Simulation summary

- pristine TiN(100), reaction Ru(dmbd)(CO)3 → Ru(CO)3* + dmbd* (Ru(dmbd)(CO)3 = tricarbonyl(2,3-dimethylbutadiene)ruthenium) at a full inhibitor layer of butylphosphonic acid (bound by BuPO3H2 → PC4H10O3* + ½ H2; 5.6 per nm²), less one molecule per cell,, 1.78 nm² cell: optB88-vdW//r²SCAN+rVV10 (remark: not checked against measurements; a surface atom is drawn up, over an unknown barrier; its electronic state is in doubt; the top may be a constrained point on the way into the layer) transition-state energy relative to the separated reactants 7.37 eV, transition-state energy difference between the inhibited and uninhibited surfaces (inhibited − uninhibited, each at its best site) 8.29 eV
- bare W(110), reaction [C7H7N]H* + HfCl4 → [C7H7N]HfCl3* + HCl at a full inhibitor layer of p-toluidine (bound by toluidine → C7H8N* + ½ H2; 2.0 per nm²), 1.48 nm² cell: r²SCAN+rVV10 (remark: not checked against measurements) transition-state energy relative to the separated reactants 0.47 eV, activation barrier from the adsorbed state 1.87 eV, adsorbed-product state energy with respect to the isolated reactants 0.38 eV, reaction energy to the fully separated products, referenced to the separated reactants 0.70 eV
- Si(100)-(2×1), with one Cl on each dimer atom, etch step (*Ge)SiCl3 + Cl(g) → *Ge• + SiCl4(g) (Cl• breaking the last Si-Ge back bond, from the Si side; once the site has reacted with 2 Cl2; Ge in place of two of the site's Si neighbours), 1.18 nm² cell: RPBE//r²SCAN+rVV10 (remark: r2SCAN+rVV10 missed its lab check on barriers; includes the strain of a crowded layer; semilocal DFT tends to lower or remove radicals' barriers; without the halogen atom's spin-orbit coupling) transition-state energy relative to the separated reactants 0.24 eV
- borophosphosilicate glass (BPSG) with 3 B and 2 P atoms per 14 Si atoms (Si28B6P4O75 cell), reaction B-O + HF → B-F + H-O of one molecule with one B-O bond, at one 1.35 Å bond picked as typical, with the attacked B bonded to 3 O, and the leaving O to 1 B and 1 Si at an angle of 142° to the bond: rev-vdW-DF2 on r²SCAN+rVV10 geometries (remark: barely checked against measurements; the glass is a bond-switching model; probably about 0.2 eV too low, to judge by coupled cluster on molecules; the highest of 2 saddles) TS energy (relative to the isolated molecule and bare glass) 0.79 eV, ETS − E(lowest state of the molecule beside the bond) 1.19 eV
- amorphous Si3N4 surface with 4.3 NH2 nm⁻² and 4.3 NH nm⁻², reaction N-H* + WF6 → N-WF5* + HF at a full inhibitor layer of acetylacetone (enol) (bound by Hacac + NH2* → C5H7O2* + NH3; 3.4 per nm²), 1.16 nm² cell: r²SCAN+rVV10 (remark: not checked against measurements; a structure isn't fully relaxed; from a constrained structure, not a true saddle; its edge-sharing tetrahedra may be unusually reactive; one patch of a glass that a learned potential made; the slab has a lower form) transition-state energy relative to the separated reactants 3.31 eV, activation barrier from the adsorbed state 3.64 eV, transition-state energy difference between the inhibited and uninhibited surfaces (inhibited − uninhibited, each at its best site) 3.75 eV
- bare (111) face of copper, reaction Hf(NMe2)4 → Hf(NMe2)3* + NMe2* (Hf(NMe2)4 = tetrakis(dimethylamido)hafnium) at a full inhibitor layer of hexafluoroacetylacetone (enol) (bound by Hhfac → C5HO2F6* + ½ H2; 2.7 per nm²), 1.48 nm² cell: optB88-vdW//r²SCAN+rVV10 (remark: not checked against measurements; from a constrained structure, not a true saddle; the inhibitors move aside, over an unknown barrier) transition-state energy relative to the separated reactants 1.11 eV, activation barrier from the adsorbed state 1.93 eV
- amorphous Al2O3 with 7.2 OH per nm², reaction Mo(MeCp)(CO)2(NO) → Mo(MeCp)(CO)(NO)* + CO (Mo(MeCp)(CO)2(NO) = dicarbonyl(methylcyclopentadienyl)(nitrosyl)molybdenum) at a full inhibitor layer of (dimethylamino)trimethylsilane (bound by SiMe3(NMe2) + H* → SiC3H9* + C2H7N; 2.7 per nm²), less one molecule per cell,, 1.11 nm² cell: r²SCAN+rVV10 (remark: not checked against measurements; from a constrained structure, not a true saddle; one patch of a glass that a learned potential made; the slab has a lower form; the true top may be higher) transition-state energy relative to the separated reactants -0.10 eV, activation barrier from the adsorbed state 0.76 eV, transition-state energy difference between the inhibited and uninhibited surfaces (inhibited − uninhibited, each at its best site) -0.20 eV
- Si2N2O (amorphous), reaction Si-N + NH3 → Si-NH2 + H-N of one molecule with one Si-N bond, mean over 3 typical bonds: r²SCAN+rVV10 (remark: barely checked against measurements; a learned potential made the glass; probably about 0.2 eV too low, to judge by coupled cluster on molecules; at some sites the attacked bond doesn't fully break; at some sites a higher saddle may lie on the way) TS energy (relative to the isolated molecule and bare glass) 2.70 eV
- a-SiCN:H (39 at.% H, Si36N22C28H54), reaction Si-H + CH3OH → Si-OCH3 + H2 of one molecule with one Si-H bond, at one 1.49 Å bond picked for a low product, with the attacked Si bonded to 1 H, 1 N and 2 C, and the leaving H to 1 Si: rev-vdW-DF2 on r²SCAN+rVV10 geometries (remark: barely checked against measurements; the glass is a bond-switching model; probably about 0.2 eV too low, to judge by coupled cluster on molecules) TS energy (relative to the isolated molecule and bare glass) 1.16 eV, ETS − E(lowest state of the molecule beside the bond) 1.69 eV
- amorphous Ta2O5 surface with an OH density of 4.7 nm⁻², reaction O-H* + Ru(tmm)(CO)3 → O-Ru(CO)3(tmm·H)* (Ru(tmm)(CO)3 = tricarbonyl(trimethylenemethane)ruthenium) at a full inhibitor layer of acetic acid (bound by AcOH + OH* → C2H3O2* + H2O; 3.9 per nm²), less one molecule per cell,, 1.27 nm² cell: HSE06-D3(BJ)//r²SCAN+rVV10 (remark: not checked against measurements; one patch of a glass that a learned potential made; the slab has a lower form) transition-state energy relative to the separated reactants -0.11 eV, activation barrier from the adsorbed state 1.15 eV, transition-state energy difference between the inhibited and uninhibited surfaces (inhibited − uninhibited, each at its best site) -0.24 eV, adsorbed-product state energy with respect to the isolated reactants -0.82 eV
- m-ZrO2(-111) hydroxylated with 4.5 bridging OH nm⁻², reaction O-H* + Mo(C6H6)2 → O-Mo(C6H6)(C6H6·H)*, 1.33 nm² cell: rev-vdW-DF2//r²SCAN+rVV10 (remark: r2SCAN+rVV10 missed its lab check on barriers; a lower path may exist; a structure isn't fully relaxed; from a constrained structure, not a true saddle) transition-state energy relative to the separated reactants 1.97 eV
- methylated amorphous SiO2 (a model of SiOCH), with 2.8 Si-CH3 and 1.4 OH per nm², reaction O-H* + Ru(chd)(CO)3 → O-Ru(CO)3(chd·H)* (Ru(chd)(CO)3 = tricarbonyl(1,3-cyclohexadiene)ruthenium) at a full inhibitor layer of acetic acid (bound by AcOH + OH* → C2H3O2* + H2O; 0.7 per nm²), 1.45 nm² cell: rev-vdW-DF2//r²SCAN+rVV10 (remark: not checked against measurements; a higher saddle may lie on the way; an unconfirmed saddle; one patch of a glass that a learned potential made; the slab may have a lower form) transition-state energy relative to the separated reactants 2.29 eV, activation barrier from the adsorbed state 2.79 eV, transition-state energy difference between the inhibited and uninhibited surfaces (inhibited − uninhibited, each at its best site) 1.63 eV